DFT results

1. Ir6Sn5B2 (P-62m): the RPA on formation and cohesion (on r2SCAN's orbitals) RPA cohesive energy 5.81 eV atom⁻¹
2. Mg2Pt3Sn2 (R3m): the RPA on formation and cohesion (on r2SCAN's orbitals) RPA cohesive energy 4.44 eV atom⁻¹
3. SrIBr2 (C2/m): the RPA on formation and cohesion (on r2SCAN's orbitals) RPA cohesive energy 3.04 eV atom⁻¹, ACFDT-RPA formation energy -1.78 eV atom⁻¹
4. NaSbTe2 (R-3m): the RPA on formation and cohesion (on r2SCAN's orbitals) RPA cohesive energy 2.57 eV atom⁻¹, ACFDT-RPA formation energy -0.52 eV atom⁻¹
5. olivine lithium magnesium phosphate: the RPA on formation and cohesion (on r2SCAN's orbitals) RPA cohesive energy 5.08 eV atom⁻¹, ACFDT-RPA formation energy -2.80 eV atom⁻¹
6. sodium octahydrotriborate (Pmn21): the RPA on formation and cohesion (on r2SCAN's orbitals) RPA cohesive energy 3.22 eV atom⁻¹, ACFDT-RPA formation energy -0.19 eV atom⁻¹
7. CoSeS (P213): the RPA on formation and cohesion (on r2SCAN's orbitals) RPA cohesive energy 3.46 eV atom⁻¹
8. magnesium orthosilicate (Cmc21): the RPA on formation and cohesion (on r2SCAN's orbitals) RPA cohesive energy 5.39 eV atom⁻¹, ACFDT-RPA formation energy -2.95 eV atom⁻¹; vs experimental value: Mg2SiO4 (Pnma): formation enthalpy = -2174 kJ/mol (298 K)